Computed values

At the revTPSS level, rhombohedral FeCo$_{6}$ (R-3) shows a magnetic moment per atom of 1.8 μB per atom.
According to r2SCAN+U, triclinic Ca$_{8}$La$_{8}$Co$_{7}$Nb$_{8}$VO$_{48}$ (P1) has a magnetic moment per atom of 0.1 μB per atom.
At the DFT-r2SCAN level, tetragonal VFe$_{3}$Ni$_{12}$ (P4/mmm) (remark: the magnetic order is undecided) shows a magnetic moment per atom of 0.0 μB per atom.
According to DFT (LDA), Heusler MgNi$_{2}$Sb has a magnetic moment per atom of 0.0 μB per atom.
According to r2SCAN+rVV10, orthorhombic Cs$_{2}$LiVO$_{4}$ (Cmc2$_{1}$) has a magnetic moment per atom of 0.0 μB per atom.
According to DFT-r2SCAN, pyrochlore Er$_{2}$Sn$_{2}$O$_{7}$ (remark: 4f moments left out) has a magnetic moment per atom of 0.0 μB per atom.
At the DFT-r2SCAN level, trigonal Ba$_{6}$PtAu (P-31c) shows a magnetic moment per atom of 0.1 μB per atom.
At the r2SCANh level, orthorhombic LaSc$_{15}$Mo$_{8}$O$_{48}$ (Fmm2) shows a magnetic moment per atom of 0.0 μB per atom.
At the r2SCAN+U level, rock-salt NiO shows a magnetic moment per atom of 0.0 μB per atom.
According to DFT-r2SCAN, RuRh5 (Cmmm) has a magnetic moment per atom of 0.0 μB per atom.
At the r2SCAN+rVV10 level, orthorhombic PtSiSb (Pbca) shows a magnetic moment per atom of 0.0 μB per atom.
At the DFT-r2SCAN level, hexagonal Th$_{5}$NiBi$_{3}$ (P6$_{3}$/mcm) shows a magnetic moment per atom of 0.0 μB per atom.